bare Cu(111) surface, C atom (in C4O4W; bonded to O and W, and to Cu of the surface; one of 2 alike) of the adsorbed product of the step W(CO)5* → W(CO)4* + CO* (earlier: W(CO)6 dissociates at its bond to CO), θ = 1.14 nm⁻² by r²SCAN+rVV10 (remark: the product may have lower forms) => C–O bond length 1.16 angstrom, C–W bond length 2.04 angstrom, r(C_ads–Cu_surf) 2.34 angstrom, z − z(top heavy atom of the adsorbate-free surface) 2.5 angstrom
InAs (F-43m), under a constant hydrostatic tension of 2 GPa, in shear on (111) along [11-2], other stresses relaxed, stress and strain counted from the hydrostatic state by r2SCAN => strain perpendicular to the slip plane at a shear strain of 21% -0.2 %, strain perpendicular to the slip plane at a shear strain of 24.5% -0.3 %, strain perpendicular to the slip plane at a shear strain of 28% -0.6 %, strain perpendicular to the slip plane at a shear strain of 31.5% -0.9 %, strain perpendicular to the slip plane at a shear strain of 35% -1.2 %, strain perpendicular to the slip plane at a shear strain of 38.5% -1.6 %
TiSi2 (Cmcm), He trapped at a vacancy of Si, the lowest of the inequivalent Si sites, He next to 6 Ti and 6 Si, including the vacancy's formation, He taken from He gas, removed Si referred to the pure element by PBEsol on rescaled r²SCAN geometries (remark: not checked against measurements) => solution energy without ZPE correction 2.75 eV, solution energy including r2SCAN zero-point energy 2.83 eV
an extra Rh atom in amorphous Zn2SiO4, charge +3, mean over cells' lowest sites by r2SCAN (remark: this method missed its lab check; a learned potential made the glass) => shortest interatomic distance from Rh 2.02 angstrom